Formula; Symmetry; Case; Functional; Remark; Maximum zone-center phonon frequency (no LO-TO splitting) [cm⁻¹]
cubic BaFeO3; Pm-3m, No. 221; 6 GPa; PET-OMat-S (machine-learned potential); without LO-TO splitting; 461
K2Li4BiSb; Pmm2; -0.75% uniaxial strain along [001]; HSE06 hybrid DFT; without LO-TO splitting; 393
Nb2HgCl6; C2/m, No. 12; -; rVV10; without LO-TO splitting; 357
SrCu2SiSe4; I-42m, No. 121; keeping the CaCu2SiSe4 lattice; MACE-MPA-0 (machine-learned potential); without LO-TO splitting; 401
ordered Cd0.25Hg0.75Te; Amm2, No. 38; shear strain of +3.6% between the [001] and [100] directions; Stillinger-Weber (force field); without LO-TO splitting; 192
PdPtNi2; P4/mmm; on the lattice of FePtNi2; r2SCAN meta-GGA; without LO-TO splitting; 277
MgZrIrIn; F-43m; -; PET-OMat-S (machine-learned potential); without LO-TO splitting; 280
monoclinic NiP2; C2/c, No. 15; -; PET-OMat-S (machine-learned potential); without LO-TO splitting; 454
InGa3PSb3; P3m1; +2% uniaxial strain along [0001], other dimensions held; r2SCAN meta-GGA; without LO-TO splitting; 327
RbKAs2F8; C2, No. 5; -; r2SCAN meta-GGA; without LO-TO splitting; 650
MgAs2O6; P-31m, No. 162; -; r2SCAN meta-GGA; without LO-TO splitting; 753
Ba2PdPtGe6; Amm2, No. 38; -; DFT (PBEsol); without LO-TO splitting; 226
InB3P2Sb2; P-4m2, No. 115; -; HSE06 hybrid DFT; without LO-TO splitting; 659
Ta2WSiC4; P3m1, No. 156; -; DFT (PBEsol); without LO-TO splitting; 727
MgO4; P2/m; -; rVV10; without LO-TO splitting; 1448
K2Ga2GeO6; C2/m, No. 12; 9 GPa; HSE06 hybrid DFT; without LO-TO splitting; 660